HISS predicts that H_i point defect near the interface of a-SiO2 on a-InGaZnO4 (4.0 Å into the amorphous InGaZnO4 from interface 2, bonded to 1 O at charge +1, bonded to 1 Ga at charge -1, Fermi level at the VBM of amorphous InGaZnO4, against H2 molecules) (remark: one site in one model; its depth differs with its charge; not checked against measurements) has a formation energy (charge +1) of -3.88 eV.